DFT results

According to r²SCAN+rVV10, monoclinic (P21/c) ZrO2 with Ga on 3.12% of the cation sites and Nb on 3.12% of the cation sites (stress-free, one quasi-random Zr30GaNbO64 cell) has an ECN(Ga) of 5.7, a mean bond length at Ga sites of 2.024 angstrom, an ECN(Zr) of 6.7, a mean bond length at Zr sites of 2.139 angstrom, an ECN(Nb) of 6.4 and a mean bond length at Nb sites of 2.038 angstrom.
At the r²SCAN+rVV10 level, Ga:HfO₂ in the non-polar Pbcn phase, with Ga on 18.8% of cation sites and compensating V_O on 4.69% of O sites (σ = 0, single SQS configuration, Hf₂₆Ga₆O₆₁) shows an ECN(Ga) of 4.7, a mean bond length at Ga sites of 1.927 angstrom, an ECN(Hf) of 5.7, a mean bond length at Hf sites of 2.073 angstrom, an ECN(O) of 2.8 and a mean bond length at O sites of 2.043 angstrom.
At the r²SCAN+rVV10 level, GaN:Zn,Nb (33.3 and 16.7 cat%, respectively), layered hexagonal structure with the layers fixed flat (σ = 0, single SQS configuration, Ga₂₄Zn₁₆Nb₈N₄₈) shows an ECN(Ga) of 3.9, a mean bond length at Ga sites of 1.967 angstrom, an ECN(Nb) of 4.1, a mean bond length at Nb sites of 1.990 angstrom, an ECN(Zn) of 3.5 and a mean bond length at Zn sites of 2.016 angstrom.
According to r²SCAN+rVV10, zinc blende GaN with Dy on 8.33% of the cation sites (stress-free, one quasi-random Ga44Dy4N48 cell) has an ECN(Ga) of 4.0, a mean bond length at Ga sites of 1.952 angstrom, an ECN(Dy) of 4.0, a mean bond length at Dy sites of 2.201 angstrom, an ECN(N) of 3.9 and a mean bond length at N sites of 1.961 angstrom.
At the r²SCAN+rVV10 level, NaCl-type GaN with Ti on 18.8% of cation sites, compensated by 6.25% cation-site vacancies (σ = 0, single SQS configuration, Ga₃₆Ti₉N₄₈) shows an ECN(Ga) of 5.7, a mean bond length at Ga sites of 2.090 angstrom, an ECN(Ti) of 5.4, a mean bond length at Ti sites of 2.056 angstrom, an ECN(N) of 5.4 and a mean bond length at N sites of 2.086 angstrom.
According to r²SCAN+rVV10, layered hexagonal (held flat) GaN with Sc on 33.3% of the cation sites (clamped to the wurtzite phase's (0001) plane at -2% biaxial strain, one quasi-random Ga32Sc16N48 cell) has an ECN(Ga) of 3.1, a mean bond length at Ga sites of 1.830 angstrom, an ECN(Sc) of 3.8, a mean bond length at Sc sites of 2.011 angstrom, an ECN(N) of 3.1 and a mean bond length at N sites of 1.873 angstrom.
According to r²SCAN+rVV10, GaN:Ca,Hf (16.7 and 16.7 cat%, respectively), layered hexagonal structure with the layers fixed flat (σ = 0, single SQS configuration, Ga₃₂Ca₈Hf₈N₄₈) has an ECN(Ga) of 3.8, a mean bond length at Ga sites of 1.991 angstrom, an ECN(Ca) of 4.8, a mean bond length at Ca sites of 2.291 angstrom, an ECN(Hf) of 4.5 and a mean bond length at Hf sites of 2.102 angstrom.
According to r²SCAN+rVV10, Er-doped wurtzite GaN with Er on 4.17% of cation sites (σ = 0, single SQS configuration, Ga₄₆Er₂N₄₈) has an ECN(Ga) of 4.0, a mean bond length at Ga sites of 1.948 angstrom, an ECN(Er) of 4.0, a mean bond length at Er sites of 2.174 angstrom, an ECN(N) of 3.9 and a mean bond length at N sites of 1.952 angstrom.